DFT results

HSE06 on r2SCAN geometries run on amorphous InGaZnO4 (cooled at 3 K/ps), O atom (of a hydroxyl; neighbours In at 2.13 Å (which has 6 O), Zn at 2.29 Å (5 O), In at 2.35 Å (6 O); H at 1.002 Å; 1.0 Å from the defect) at interstitial H (charge -1; as a hydroxyl; nearest metals Ga at 2.4 Å, Zn at 2.6 Å, Ga at 2.6 Å, In at 2.7 Å and In at 2.9 Å) (remark: such values missed their lab check; a learned potential made the glass; metals trap two of the electrons, and in HSE06 such forms are almost never as stable as charge +1; includes a lasting rearrangement of the glass) finished: electric quadrupole coupling constant C_Q of the O-17 nucleus = -3.16 MHz, EFG tensor asymmetry = 0.26
r²SCAN run on B2 ruthenium aluminide, Rh incorporated on the Al sublattice (remark: not checked against measurements) finished: V_rel = 2.0 Å3, formation energy sensitivity to equibiaxial tensile strain in the (001) plane, ∂E_form/∂ε = -29 meV/%, formation energy change per unit tensile strain under [100] uniaxial stress = -10 meV/%
r2SCAN+rVV10 run on antipolar Pbca-HfO₂ with 3.12% of the host cations replaced by titanium, stress-free, one quasi-random Hf31TiO64 cell finished: cell volume per cation = 32.71 Å3
r2SCAN ΔSCF on r2SCAN+rVV10 geometries run on amorphous Al₂O₃ with a surface OH density of 7.2 nm⁻², surface O atom (bonded to 3 Al; accepting an H bond from O; 2.9 Å below the adsorbate-free surface's top heavy atom) beside intact adsorbed TiBr4, coverage 0.90 per nm² (remark: its lab check passed, but had no case like this; one small patch, and a learned potential made the glass; the surface is metastable, as it has a lower form; partly dissociated, with a bond stretched by over 18%; a bond of the surface opens) finished: binding energy E_b of the oxygen 1s level with respect to the vacuum level of the surface without adsorbates (calibrated to one measured line) = 536.05 eV, O 1s chemical shift referenced to the substrate's own O 1s line = 0.02 eV, initial-state part of BE(O 1s) − BE(substrate O 1s) = 0.00 eV, final-state contribution to the O 1s core-level shift relative to the substrate peak = 0.02 eV
r²SCAN run on a-InGaO (In:Ga = 1:5), O atom (bonded to 1 In and 2 Ga; 2.58 Å from the defect) at an O vacancy holding one H (charge +1; as H on metal; the missing O was bonded to 1 In and 3 Ga; nearest metals Ga at 2.0 Å, In at 2.3 Å, Ga at 2.4 Å, Ga at 2.9 Å and In at 3.6 Å) (remark: such values missed their lab check; a learned potential made the glass) finished: electric quadrupole coupling constant C_Q of the O-17 nucleus = 3.46 MHz, EFG tensor asymmetry = 0.64
HSE06 on r2SCAN+rVV10 geometries run on brookite TiO2 with 4 Sc for Ti and 2 O vacancies in 8 formula units, lowest arrangement found, stress-free, space group P1 (remark: not checked against measurements; the brookite cell is probably only metastable; the brookite cell is partly reconstructed; the brookite cell's phonons weren't tested) finished: calculated energy band gap = 4.92 eV
scalar-relativistic CCSD(T) run on pair of neutral S and W atoms in vacuum, lowest electronic state found, relative to the separate atoms (remark: not checked against measurements) finished: interaction energy at a separation of 0.45 Å = 2277.4 eV, interaction energy at a separation of 0.5 Å = 1632.2 eV, interaction energy at a separation of 0.6 Å = 892.2 eV, interaction energy at a separation of 0.7 Å = 526.9 eV, interaction energy at a separation of 0.8 Å = 323.4 eV
r2SCAN+rVV10 run on AlN in the sodium chloride structure with Be occupying 12.5% of the cation positions and 4.17% of the N positions left vacant to balance the charge, stress-free, one quasi-random Al42Be6N46 cell finished: average AIM (Bader) charge of Al = 2.54 e, average AIM (Bader) charge of Be = 1.74 e, average AIM (Bader) charge of N = -2.54 e
PBEsol + Boltzmann transport with a constant mean free path run on indium bismuthide (InBi) (P4/nmm), r2SCAN structure (remark: not checked against measurements; without dispersion, so weakly bound layers or chains may lie too far apart) finished: [ρ(B) − ρ(0)]/ρ(0) (orbital, B ⊥ J, mean of three axes, Bλ = 100 T nm) = 4.6 %, [ρ(B) − ρ(0)]/ρ(0) (orbital, B ⊥ J, mean of three axes, Bλ = 1000 T nm) = 130 %, orbital Δρ/ρ (B ∥ I, three-axis average, Bℓ = 100 T nm) = 2.3 %, orbital Δρ/ρ (B ∥ I, three-axis average, Bℓ = 1000 T nm) = 31 %
binary-encounter-Bethe (BEB) theory on Hartree-Fock orbitals with an ωB97M-V threshold run on gaseous YOF, name: fluorooxoyttrium (remark: not checked against measurements; Hartree-Fock's electronic state may differ from DFT's) finished: k_ion (Maxwellian electrons, k_BT = 2 eV) = 4.7e-16 m³/s, k_ion (Maxwellian electrons, k_BT = 3 eV) = 2.9e-15 m³/s, k_ion (Maxwellian electrons, k_BT = 5 eV) = 1.5e-14 m³/s, k_ion (Maxwellian electrons, k_BT = 10 eV) = 6.2e-14 m³/s
a mean-field microkinetic model on RPBE//rev-vdW-DF2 (worse than guessing on published processes) run on thermal ALD of Ni2Si on Ni-terminated δ-Ni2Si(100) (axes b < a < c) from Ni(EtCp)2, then SiH2Cl2, doses: 10 Pa for 2 s then 100 Pa for 10 s, with 5 s purges (remark: this model missed its lab check; growth from the precursor alone may be false; the model has no sink for the precursor's carbon, so any that stays limits growth; some by-products' volatility is assumed; no growth of Ni2Si; that may be false, as this functional puts deposition too far uphill) finished: net growth per cycle of nickel at a deposition temperature of 100 °C = 0.00 atoms/nm², net growth per cycle of silicon at a deposition temperature of 100 °C = 0.00 atoms/nm², net growth per cycle of nickel at a deposition temperature of 200 °C = 0.00 atoms/nm², net growth per cycle of silicon at a deposition temperature of 200 °C = 0.00 atoms/nm², net growth per cycle of nickel at a deposition temperature of 300 °C = 0.00 atoms/nm², net growth per cycle of silicon at a deposition temperature of 300 °C = 0.00 atoms/nm²
r2SCAN+rVV10 run on amorphous SiO₂ surface with 4.1 OH groups per nm², band of the antisymmetric C-H stretch of CH3 bonded to C (4 modes per cell) at the reacting site after the step O-H* + O-Hf(NEtMe)3* → (O)2Hf(NEtMe)2* + HNEtMe (earlier: Hf(NEtMe)4 binds at O-H and loses NEtMe as HNEtMe), 1.5 nm² cell (remark: such values missed their lab check in r2SCAN+rVV10; one small patch, and a learned potential made the glass; the product may have lower forms) finished: intensity-weighted average harmonic wavenumber = 3099 1/cm, 0→1 transition wavenumber (Morse oscillator estimate) = 2971 1/cm, harmonic frequency with H replaced by D = 2295 1/cm